Calculated properties

Calculations on LiCrP2O7 (C2) with HSE06, on the structure from r2SCAN+U yield a high-frequency dielectric constant ε_∞ of 3.06.

Calculations on BaCu3Se3(010) (Immm) with DFT-r2SCAN yield an E_vac − E_F of 5.33 eV.

With DFT-r2SCAN, we obtain for Al3Co4Fe (Im-3m) a ΔE_f of -0.43 eV per atom.

Calculations on 1T-platinum(IV) selenide (P-3m1) with optB86b-vdW yield a ΔE_f of -0.38 eV per atom.

With r2SCAN+rVV10, we obtain for CsPt2Te3 (R-3m) a magnetic moment per atom of 0.00 Bohr magnetons per atom.

With DFT-r2SCAN, we obtain for BLiO3Zn (Cc) a maximum directional lattice thermal conductivity at room temperature from the Boltzmann transport equation with r2SCAN of 6.10 W/mK.

With DFT-HSE06, we obtain for chalcopyrite lithium selenoindate a computed minimum direct band gap of 2.61 eV. In the lab, LiInSe2 (orthorhombic, Pna21) shows a band gap of 2.86 eV (direct).

With DFT-r2SCAN, we obtain for Hf4LiTe8 (C2/m) a bulk modulus B of 26 GPa.